Computed values

| formula | space group | theory | result |
|---|---|---|---|
| α-alumina | - | an optimally tuned hybrid (PBE-based) | computed lowest direct band gap minus fundamental band gap from the optimally tuned hybrid 0.00 eV; tuned fraction of short-range exact exchange 35.5 %; WF spread Ω for the orbital used to tune the hybrid 0.83 Å² |
| Rb2Cu2TiS4 | P42/mcm | r2SCAN | mass density 3.79 g/cc; energy above the convex hull of competing phases -79 meV atom⁻¹; E_coh per atom 4.11 eV/atom |
| NiMgLa | Pnma, no. 62 | PBE | incompressibility 52 GPa |
| V4Zr3Ge4 | I4/mmm, no. 139 | PBEsol | V/N 16.1 A^3/atom |